Calculated properties

transition-state theory on ωB97M-V//r²SCAN+rVV10 gives the reaction MoO2Cl2 → MoO2Cl* + Cl* at a full inhibitor layer of (dimethylamino)trimethylsilane (bound by SiMe3(NMe2) + F* → C2H6N* + SiC3H9F; 2.5 per nm²) on fluorine-functionalized amorphous HfO2 at a coverage of 6.7 F/nm² (1.19 nm² cell, gas at 10 Pa) (remark: not checked against measurements; from a constrained structure, not a true saddle; one patch of a glass that a learned potential made; the slab has a lower form; with estimated vibrations) a decadic logarithm of the rate coefficient in s⁻¹ for reaction out of the adsorbed state at 400 °C of 10.1.